Crystal	System	Theory	Remark	Result
N_Co in CoSi(100) (Co/Si-terminated, site depth 3.0 Å)	nitrogen relaxes away from the ideal site	r²SCAN+rVV10 on rescaled rev-vdW-DF2 geometries	the same calculation in rev-vdW-DF2 missed its lab check on pure metals; the slab may have a lower magnetic state; the clean slab may be magnetic	energy to replace one cobalt atom with nitrogen, referred to gaseous NH₃ less 3/2 H₂ and to ferromagnetic solid cobalt 3.61 eV
Ti replacing one Si atom in the outermost atomic layer of the Si-terminated (112) surface of tetragonal WSi₂	-	r²SCAN+rVV10 on rescaled rev-vdW-DF2 geometries	the same calculation in rev-vdW-DF2 missed its lab check on pure metals	E_sub (Ti replacing Si, solid Ti and Si as references) -0.20 eV; E_segr from a like site at 4.4 Å depth to this site (negative if exothermic) -0.77 eV
Ti in place of one Ni atom 0.2 Å below the Al/Ni-terminated NiAl(110) surface	-	RPBE on rescaled rev-vdW-DF2 geometries	the same calculation in rev-vdW-DF2 missed its lab check on pure metals	formation energy of substitutional Ti on the Ni site, referenced to solid Ti and ferromagnetic solid Ni 1.02 eV; E_segr from a like site at 4.2 Å depth to this site (negative if exothermic) -0.52 eV
one Zn atom filling a monovacancy 4.1 Å beneath the Cu(111) surface	-	r²SCAN+rVV10 on rescaled rev-vdW-DF2 geometries	the same calculation in rev-vdW-DF2 missed its lab check on pure metals	E_sub (Zn replacing Cu, solid Zn and Cu as references) -0.24 eV
one Pt atom filling a single Ru vacancy 1.3 Å beneath the Al-terminated (100) facet of RuAl	-	BEEF-vdW on rescaled rev-vdW-DF2 geometries	the same calculation in rev-vdW-DF2 missed its lab check on pure metals	E_sub (Pt replacing Ru, solid Pt and Ru as references) -0.76 eV; E_segr from a like site at 4.3 Å depth to this site (negative if exothermic) 0.49 eV
Pt_Al in RhAl(110) (Al/Rh-terminated, site depth 2.2 Å)	-	r²SCAN+rVV10 on rescaled rev-vdW-DF2 geometries	the same calculation in rev-vdW-DF2 missed its lab check on pure metals	E_sub (Pt replacing Al, solid Pt and Al as references) 3.01 eV; E_segr from a like site at 4.3 Å depth to this site (negative if exothermic) -0.01 eV
one aluminum atom incorporated on the titanium sublattice of TiSi at 5.1 Å below the Si/Ti-terminated (210) face	axes b < c < a	RPBE on rescaled rev-vdW-DF2 geometries	the same calculation in rev-vdW-DF2 missed its lab check on pure metals	E_sub (Al replacing Ti, solid Al and Ti as references) 2.64 eV
substitutional Ti at a top-layer Al site of the Al/Ir-terminated IrAl(110) surface	-	BEEF-vdW on rescaled rev-vdW-DF2 geometries	the same calculation in rev-vdW-DF2 missed its lab check on pure metals	E_sub (Ti replacing Al, solid Ti and Al as references) 0.08 eV; E_segr from a like site at 4.4 Å depth to this site (negative if exothermic) 0.03 eV
Al-terminated Al₃Ta(110) surface with one Al atom at 5.3 Å depth replaced by Ta	-	RPBE on rescaled rev-vdW-DF2 geometries	the same calculation in rev-vdW-DF2 missed its lab check on pure metals	E_sub (Ta replacing Al, solid Ta and Al as references) 1.30 eV
one P atom filling a monovacancy 1.2 Å beneath the Rh(110) surface	phosphorus relaxes away from the ideal site	r²SCAN+rVV10 on rescaled rev-vdW-DF2 geometries	the same calculation in rev-vdW-DF2 missed its lab check on pure metals	E_form(P_Rh) with respect to PH₃(g) − 3/2 H₂(g) and solid Rh -1.97 eV; E_segr from a like site at 5.2 Å depth to this site (negative if exothermic) -1.49 eV
Ta in place of one Pd atom in the top plane of the Pd(111) surface	-	RPBE on rescaled rev-vdW-DF2 geometries	the same calculation in rev-vdW-DF2 missed its lab check on pure metals	E_sub (Ta replacing Pd, solid Ta and Pd as references) -2.14 eV; E_segr from a like site at 4.5 Å depth to this site (negative if exothermic) 0.89 eV
Si in place of one N atom 0.8 Å below the N-terminated ε-TaN(10-11) surface	silicon relaxes away from the ideal site	r²SCAN+rVV10 on rescaled rev-vdW-DF2 geometries	the same calculation in rev-vdW-DF2 missed its lab check on pure metals	substitution energy (Si taken from solid Si, N returned to gaseous NH3 minus 3/2 H2) 1.56 eV; E_segr from a like site at 4.8 Å depth to this site (negative if exothermic) -4.37 eV
Ge in place of one Si atom 3.3 Å below the Ni/Si-terminated NiSi(010) surface	axes b < a < c	BEEF-vdW on rescaled rev-vdW-DF2 geometries	the same calculation in rev-vdW-DF2 missed its lab check on pure metals	E_sub (Ge replacing Si, solid Ge and Si as references) 0.51 eV; E_segr from a like site at 5.0 Å depth to this site (negative if exothermic) -0.02 eV
one In atom filling a monovacancy 2.2 Å beneath the Ta(110) surface	-	BEEF-vdW on rescaled rev-vdW-DF2 geometries	the same calculation in rev-vdW-DF2 missed its lab check on pure metals	E_form(In_Ta) with respect to InH₃(g) − 3/2 H₂(g) and solid Ta -1.12 eV; E_segr from a like site at 4.6 Å depth to this site (negative if exothermic) 0.53 eV
As in place of one Mo atom 5.0 Å below the Si-terminated tetragonal MoSi2(112) surface	-	RPBE on rescaled rev-vdW-DF2 geometries	the same calculation in rev-vdW-DF2 missed its lab check on pure metals	E_form(As_Mo) with respect to AsH₃(g) − 3/2 H₂(g) and solid Mo 4.42 eV
aluminum in place of an tungsten atom in amorphous W₃₆Si₁₄N₅₀	mean across local environments, one per site	RPBE on r²SCAN geometries	not checked against measurements; a learned potential made the glass; the glass settled further at some sites	substitution energy with bulk Al and bulk W as reference states -1.16 eV
O_Al in CoAl(110) (Al/Co-terminated, site depth 2.1 Å)	oxygen relaxes away from the ideal site	RPBE on rescaled rev-vdW-DF2 geometries	the same calculation in rev-vdW-DF2 missed its lab check on pure metals	E_sub (O from H₂O(g) − H₂(g), Al to Al(s)) 4.09 eV; E_segr from a like site at 4.1 Å depth to this site (negative if exothermic) -0.64 eV
Cl in place of one N atom 4.3 Å below the TiN(100) surface	-	BEEF-vdW on rescaled rev-vdW-DF2 geometries	the same calculation in rev-vdW-DF2 missed its lab check on pure metals	substitution energy (Cl taken from gaseous HCl minus ½ H2, N returned to gaseous NH3 minus 3/2 H2) 4.36 eV
Si in place of one Ti atom 1.8 Å below the Si-terminated C54-TiSi2(111) surface	axes a < b < c, Si relaxes off the site	BEEF-vdW on rescaled rev-vdW-DF2 geometries	the same calculation in rev-vdW-DF2 missed its lab check on pure metals; the clean surface is partly reconstructed	E_sub (Si replacing Ti, solid Si and Ti as references) 3.64 eV; E_segr from a like site at 4.7 Å depth to this site (negative if exothermic) -0.45 eV
one Pt atom filling a single Nb vacancy 3.3 Å beneath the Si-terminated (10-12) facet of NbSi₂	-	RPBE on rescaled rev-vdW-DF2 geometries	the same calculation in rev-vdW-DF2 missed its lab check on pure metals	E_sub (Pt replacing Nb, solid Pt and Nb as references) 1.06 eV; E_segr from a like site at 4.1 Å depth to this site (negative if exothermic) -0.38 eV
one Sn atom filling a single Co vacancy 0.7 Å beneath the Si-terminated (111) facet of CoSi₂	tin relaxes away from the ideal site	rev-vdW-DF2	this method missed its lab check on pure metals; the thin clean slab is slightly more stable with its upper planes slid	substitution energy (Sn taken from solid α-Sn, Co returned to ferromagnetic solid Co) 1.23 eV
Cu_Rh in RhSi(011) (structure type MnP, Si termination, depth 0.8 Å)	lattice constants ordered b < a < c	r²SCAN+rVV10 on rescaled rev-vdW-DF2 geometries	the same calculation in rev-vdW-DF2 missed its lab check on pure metals	E_sub (Cu replacing Rh, solid Cu and Rh as references) 1.26 eV; E_segr from a like site at 3.3 Å depth to this site (negative if exothermic) -0.32 eV
tin in place of an tantalum atom in amorphous Cu₅₀Ta₅₀	mean across local environments, one per site	r²SCAN	not checked against measurements; a learned potential made the glass; only 2 sites gave a value	substitution energy with bulk Sn and bulk Ta as reference states 0.07 eV
Ag in place of one Al atom 5.5 Å below the Al-terminated γ-TiAl(110) surface	indices of the four-atom cell	r²SCAN+rVV10 on rescaled rev-vdW-DF2 geometries	the same calculation in rev-vdW-DF2 missed its lab check on pure metals; the slab may have a lower magnetic state	E_sub (Ag replacing Al, solid Ag and Al as references) 1.09 eV